Calculated properties

NbMo2Al8 (space group C2/m), (100) surface, 4.5 Å film | DFT (r2SCAN) | avg. NN distance rNN: 2.620 Å | slab thickness between the outermost nuclei: 3.768 Å | shortest interatomic distance: 2.363 Å